Calculated properties

Calculations on Ag in Fm-3m (-0.75% biaxial strain in the (111) plane) with PBEsol (remark: doubtful: the k-mesh, or the interpolation on it, may be too coarse) yield a strain-induced change in total energy of 1.149 meV/atom and a mean in-plane stress (negative in compression) of -1.637 GPa. Calculations on CdInSbS in R3m with BEEF-vdW yield an arithmetic mean of the Voigt and Reuss shear moduli of 16.47 GPa, a modulus of elasticity (Hill average) of 43.18 GPa, an elastic stiffness c11 of 62.96 GPa, an elastic stiffness c12 of 26.11 GPa, an elastic stiffness c13 of 23.12 GPa and an elastic stiffness c33 of 71.43 GPa.